Calculations on In4TeSe2S (Cm) with HSE06+D3(BJ) (remark: without LO-TO splitting) yield a top zone-centre optical mode of 283 cm^-1. With HISS, we obtain for BaNiPF (P4/nmm, No. 129) a DOS near EF (about ±0.2 eV) of 0.200 states/eV per atom. Calculations on LaCuSb (I4₁md, No. 109) with HISS yield a calculated energy gap of 0.00 eV. With r2SCAN meta-GGA, we obtain for Mg₄NiRh (P2/m, No. 10) a mass density of 4.280 g/cm³, an avg. NN distance rNN of 2.642 Å, an average distance from Rh to its 8 nearest neighbors of 2.644 Å and an average distance from Ni to its 8 nearest neighbors of 2.644 Å. With r2SCAN meta-GGA, we obtain for SrPtGe₃ (I4mm, No. 107) (uniaxially strained by +2.4% along [001]) a mean transverse strain ε_trans of -0.852 %. With r2SCAN meta-GGA, we obtain for TaAlF₆ (Fm3̄m, No. 225) a hole effective mass mh* harmonically averaged over directions of 1.146 m₀. With DFT (PBEsol), we obtain for SiO₂ (C2, No. 5) a calculated energy gap of 5.65 eV. Measurements on SiO2 (quartz, P3121) find a band gap of 9.0 eV (approximate). Calculations on TaNb₂W₃ (Amm2, No. 38) with DFT (PBEsol) yield a DOS near EF (about ±0.2 eV) of 0.650 states/eV per atom, a modulus of rigidity (Hill average) of 91.66 GPa, an aggregate Young's modulus Y (VRH) of 245.4 GPa, a directionally averaged resistivity–mean free path product of 7.524 10⁻¹⁶ Ω m², a νH of 0.339 and a polycrystalline longitudinal elastic wave velocity vl of 4.934 km/s. With LAK, we obtain for SrSnSe₂ (Cm, No. 8) an enthalpy of formation of -1.35 eV/atom. Calculations on Cd₄SSeTe₂ (P4̄2m, No. 111) (+6.75% shear, axes [001] and [100]) with PBE0 yield a calculated energy gap of 1.73 eV. With DFT (PBEsol), we obtain for Mn₃Co₄Zn (R3̄m, No. 166) a magnetization M of 1.38 μB/atom. Calculations on Al5AsSb4 (R3m) (+0.75% shear strain between [0001] and [11-20]) with DFT (PBEsol) yield a lowest zone-center optical phonon frequency (negative if imaginary) of 37.14 cm^-1.